{"compound": "orthorhombic HfO₂", "space_group": "Pca2₁", "system": "F–Zr defect pair (F(O)–Zr(Hf)), charge 0, spin 1/2, on the O site with 3 Hf at a mean 2.10 Å, about C1 symmetry, nucleus: Hf with 7 O at 2.05 to 2.20 Å, 3.35 Å from the atom with the most spin", "method": "DD-PBE0 on HSE06 geometries", "remark": "the electron may be partly the host's own", "Voronoi spin population of the atom [electrons]": 0.036}
{"compound": "4H-SiC", "space_group": "P6₃mc", "system": "substitutional Sc on the Si site (Sc(Si)), 4H polytype, charge 0, spin 1/2, on the quasi-cubic site of Si, about Cs symmetry, nucleus: Si with 4 C at 1.87 to 1.88 Å, 1.87 Å from the atom with the most spin, mean of 3 alike", "method": "PBEsol on HSE06 geometries", "Voronoi spin population of the atom [electrons]": 0.006}
{"compound": "diamond cubic Si", "space_group": "Fd-3m", "system": "Au on Si's site next to Sb on Si's site, charge 0, spin 1, about C3v symmetry, nucleus: Si with 3 Si at 2.31 to 2.35 Å and 1 Au at 2.39 Å, 2.39 Å from the atom with the most spin, mean of 3 alike", "method": "DD-PBE0 on HSE06 geometries", "remark": "the ground state is unsure", "Voronoi spin population of the atom [electrons]": 0.238}